First-principles data

[LDA] AgCaGe in P6̄2m, In dopant on an Ag site, with 16.7% indium: average DOS within approximately ±0.4 eV of the Fermi level = 0.453 states/eV per atom
[LDA] Hf₄CNS₂ in P3̄m1, neutral B at an interstitial site, supercell size: 32 atoms: average DOS within approximately ±0.4 eV of the Fermi level = 0.252 states/eV per atom
[r²SCAN] Si4GeC3 in P-43m, P substituting for Ge, 1 in 4: average DOS within approximately ±0.4 eV of the Fermi level = 0.040 states/eV per atom
[GGA-PBE] Ti₂CN in R3̄m, P dopant on a N site, with 25% phosphorus: average DOS within approximately ±0.4 eV of the Fermi level = 0.351 states/eV per atom
[r2SCAN+rVV10] MoVN₂ in P6₃/mmc: average DOS within approximately ±0.4 eV of the Fermi level = 0.272 states/eV per atom
[GGA-PBEsol] B1 yttrium bismuthide, neutral Bi vacancy, supercell size: 32 atoms: average DOS within approximately ±0.4 eV of the Fermi level = 0.274 states/eV per atom
[GGA-PBE] Zn₂PdTi in P4/mmm, In dopant on a Zn site, with 12.5% indium: average DOS within approximately ±0.4 eV of the Fermi level = 0.720 states/eV per atom
[r²SCAN] Si₅C₃Ge₂ in I4̄m2: average DOS within approximately ±0.4 eV of the Fermi level = 0.146 states/eV per atom
[GGA-PBEsol] Tl₂Ni₂Fe₂TeS₃ in C2 (remark: not the ground state): average DOS within approximately ±0.4 eV of the Fermi level = 0.710 states/eV per atom, spin polarization near EF = 14.58 %, largest atomic spin magnetic moment = 1.658 μB, mixing energy relative to FeNiTlS₂ and FeNiTlTe₂ in the I4̄m2 structure = 3.413 meV per atom
[GGA-PBEsol] VNiSi in F-43m, Fe substituting for Ni, 25% Fe (remark: doubtful): average DOS within approximately ±0.4 eV of the Fermi level = 0.670 states/eV per atom, spin polarization near EF = 37.99 %
[GGA-PBEsol] Ga₃AlN₂P₂ in P3m1: average DOS within approximately ±0.4 eV of the Fermi level = 0.080 states/eV per atom, shear modulus (VRH average) = 53.17 GPa, Young's modulus (Voigt–Reuss–Hill average) = 137.5 GPa, C11 = 170.6 GPa, C12 = 81.59 GPa, C13 = 61.63 GPa
[LDA (VWN)] AlTi₂Hf₂N₃ in P6₃/mmc, As dopant on a N site (next to 6 Hf), with 16.7% arsenic: average DOS within approximately ±0.4 eV of the Fermi level = 0.364 states/eV per atom
[GGA-PBE] Mg in Fm-3m, neutral Mg vacancy, 27-atom cell: average DOS within approximately ±0.4 eV of the Fermi level = 0.497 states/eV per atom
[LDA] TiHfSiGe in Pmmm: average DOS within approximately ±0.4 eV of the Fermi level = 0.599 states/eV per atom
[GGA-PBE] Al₅Zn₂ in C2/m, Ge dopant on an Al site (next to 6 Al and 6 Zn), with 4% germanium: average DOS within approximately ±0.4 eV of the Fermi level = 0.362 states/eV per atom
[GGA-PBE] ordered Hf₀.₅Zr₀.₅N in P4/nmm, Cl dopant on a N site (next to 5 Hf and 1 Zr), on 1 of 16 sublattice sites: average DOS within approximately ±0.4 eV of the Fermi level = 0.341 states/eV per atom